Computed values

Within DFT-r2SCAN, H in an interstitial position next to La substituting for Zr in zircon-type ZrSiO4 (charge 0, C1 symmetry) is found to have a d(H–O) at the defect (96-atom host supercell, 1 k-point) of 0.997 Å, a d(H···O) to the closest acceptor faced by the defect H (96-site supercell, 1 k-point) of 1.822 Å and a net spin magnetic moment of 0 Bohr magnetons.